Simulation summary

| Crystal | Method | Result |
|---|---|---|
| CHCHCHCHC* on Ru(10-15) | rev-vdW-DF2 | net Bader charge of the adsorbate -1.15 e; change in work function due to adsorption of one adsorbate per 1.35 nm² -0.38 eV; highest harmonic wavenumber of the adsorbate 3059 cm^-1 |
| MoO(OH)* on Mo(321) | rev-vdW-DF2 | net Bader charge of the adsorbate -1.09 e; change in work function due to adsorption of one adsorbate per 1.11 nm² -0.15 eV; highest harmonic wavenumber of the adsorbate 3548 cm^-1 |